tetragonal MnMoCo₂ in P4/mmm, No. 123 by SOGGA -> DOS within ~0.4 eV of EF 0.873 states/eV per atom, spin polarisation of the electronic states near the Fermi level 0.89 %, highest spin magnetic moment among all atomic sites 1.419 μ_B, formation energy referenced to the P4/mmm phases of MoCo and MnCo -44.77 meV/atom
hexagonal TaSe₂ in P6̄m2, No. 187, (0001) plane strained biaxially by -3%, remaining dimensions unchanged by HISS+SOC -> calculated band-gap energy 0.0 eV; vs observed: unstrained TaSe2 (phase not stated): band gap 0 eV (a metal, no gap)
tetragonal Zr₈Co₂FeNi in P422, No. 89 by EAM (force field) (remark: doubtful: it relaxed to a cell whose proportions differ from the given one's by over 8%) -> mean atomic volume 18 Å^3/atom
Fr2AsOCl5 in I4mm by DD-RSH-CAM -> calculated band-gap energy 4.5 eV
tetragonal Hf₄PtPd in P4/mmm, No. 123 by HSE06 -> lowest ω_opt(Γ) (< 0 if imaginary) 54.89 cm⁻¹
trigonal ordered Cd₀.₃₇₅Zn₀.₆₂₅S₀.₇₅Se₀.₂₅ in P3m1, No. 156 by r²SCAN+D3(BJ) (remark: doubtful: it includes the strain energy of another functional's geometry) -> ΔEf -0.9 eV/atom
rhombohedral BaPdZnAl in R3m, No. 160 by PET-OMat-S (machine-learned potential) -> bulk modulus K 48 GPa
orthorhombic HfIn₅ in Cmmm, No. 65 by PET-MAD-S 1.6 (machine-learned potential) -> ΔEf -0.1 eV/atom
cubic LiRhIn₂ in Fm3̄m, No. 225 by r²SCAN (remark: doubtful: two programs disagree under PBEsol) -> λe-ph 0.373
trigonal Si₅C in P3m1, No. 156, pressurized to 6 GPa by MACE-MPA-0 (machine-learned potential) -> lowest ω_opt(Γ) (< 0 if imaginary) 82.45 cm⁻¹
tetragonal Au₂ZnSiTe₄ in I4̄, No. 82 by PET-OMAD-S (machine-learned potential) -> mean atomic volume 29 Å^3/atom
HfMoGa in Imma by r²SCAN -> ΔEf -0.4 eV/atom
cubic SrTiF₆ in Fm3̄m, No. 225 by LDA (remark: doubtful) -> hole effective mass mh* harmonically averaged over directions 6.649 m_0
tetragonal K₂TlTaSe₄ in I4̄2m, No. 121, -2.4% (001) biaxial strain by ωB97X -> calculated smallest direct gap 7.341 eV
rhombohedral Pd₂CuSn₄ in R3̄m, No. 166, -1.6% (101̄0) biaxial strain by PBEsol -> lowest ω_opt(Γ) (< 0 if imaginary) 52.45 cm⁻¹
BaSrAuAg in F-43m by HISS -> mean atomic volume 32 Å^3/atom
monoclinic ordered In₀.₂₅Al₀.₂₅Ga₀.₅Te₀.₂₅Se₀.₇₅ in Cm, No. 8 by HSE06+D3(BJ) -> calculated smallest direct gap 1.444 eV
zinc-blende GaN in F-43m, +3% biaxial strain in the (110) plane, other dimensions held by RS-DDH -> calculated band-gap energy 2.4 eV; vs observed: unstrained GaN (cubic, F-43m): band gap 3.3 eV
tetragonal GdNbO₄ in I4₁/amd, No. 141, lattice fixed to that of GdVO₄ by r²SCAN (remark: without LO-TO splitting) -> ω_max(Γ) 972 cm⁻¹
cubic IrGe in P2₁3, No. 198, lattice fixed to that of CoGe by rMGGAC -> calculated band-gap energy 0.0 eV; vs observed: unstrained IrGe (phase not stated): band gap 0 eV (a metal, no gap)
orthorhombic CaIr₂B₂ in Fddd, No. 70, lattice fixed to that of SrIr₂B₂ by r²SCAN+SOC -> DOS within ~0.2 eV of EF 0.163 states/eV per atom
BeCN2 in I-42d by r²SCAN -> lowest ω_opt(Γ) (< 0 if imaginary) 141.2 cm⁻¹, lattice thermal conductivity (κxx + κyy + κzz)/3 at 300 K 24.37 W m-1 K-1, in-plane (⊥ c) lattice thermal conductivity at 300 K 19.32 W m-1 K-1, κL along the c axis at 300 K 34.48 W m-1 K-1, isotropic average of the lattice thermal conductivity tensor at 300 K in the absence of isotopic disorder 24.41 W m-1 K-1
BaCa3MgTe5 in Cm by r²SCAN -> calculated band-gap energy 2.0 eV
Cs2ZnF5 in P4/mmm, -2% biaxial strain in the (001) plane by r²SCAN+SOC -> mean atomic volume 21 Å^3/atom
cubic W₂ZnO₄ in Fd3̄m, No. 227 by AM05 -> DOS within ~0.4 eV of EF 0.392 states/eV per atom
tetragonal Fr₂NaGaCl₅F in I4mm, No. 107 by r²SCAN+D3(BJ)-ATM -> static dielectric constant ε0 9
trigonal YSc₄AlN₆ in P3̄m1, No. 164 by r²SCAN-L -> mean atomic volume 11 Å^3/atom
monoclinic Cu₃AlNi₂O₆ in C2/m, No. 12 by r²SCAN -> average distance between Ni and its 6 nearest neighbours 1.970 angstrom, average distance between Al and its 6 nearest neighbours 1.899 angstrom
orthorhombic ordered Ga₀.₅Al₀.₅BN₂ in Amm2, No. 38, (001) plane strained biaxially by +1.6%, remaining dimensions unchanged by DD-PBE0 -> calculated smallest direct gap 4.663 eV
HfTeSe in C2/m by rVV10 -> mean atomic volume 29 Å^3/atom
tetragonal PdB in I4/mmm, No. 139 by SevenNet-l3i5 (machine-learned potential) -> mean atomic volume 13 Å^3/atom
KScSe2 in R3m by PBEsol -> static dielectric constant ε0 15